Calculated properties

crystal  case  theory  remark  Fermi level above the 4H-SiC VBM at which charge states 0 and -1 have equal formation energy [eV]  depth of the 0/-1 charge transition level below the conduction band edge of 4H-SiC [eV]  defect level (0/-1) above EV of a-SiO2 [eV]  (0/-1) charge transition level below the CBM of amorphous SiO2 [eV]
an O vacancy near the interface of SiO2 on 4H-SiC(11-20)  2.0 Å into the amorphous SiO2 from interface 1, at a site bonded to 2 Si  DFT-HSE06  one site in one model; one charge is only metastable; the carrier is trapped on other atoms nearby; this method missed its lab check  3.33  -0.19  5.69  1.78